Simulation summary

Formula; System; Functional; S − S(separated reactants) at 298 K and 1 bar [J/(mol K)]; Bond length d_Zr–Si of the additional bond between the two reacting species [Å]; Zr–Si Mayer BO (additional inter-reactant bond); Bond length d_Zr–H of the additional bond between the two reacting species [Å]; Zr–H Mayer BO (additional inter-reactant bond); Hirshfeld fragment charge (first reactant) [e]
post-reaction complex for the gas-phase ligand metathesis ZrCl4 + Si2H6 → ZrHCl3 + SiH3SiH2Cl; singlet; ωB97X-D3(BJ); -153.6; 3.23; 0.19; 2.25; 0.17; -0.10